DFT results

| formula | space group | case | method | calculated largest spacing between adjacent energy levels near the Fermi level [eV] | calculated energy gap between occupied and unoccupied states [eV] |
|---|---|---|---|---|---|
| monoclinic Ga4AlAs2Sb3 | Cm | neutral Al-on-Ga antisite defect (Al(Ga)) (next to 4 Sb), 30-atom cell | GGA-PBEsol | 0.365 | 0.365 |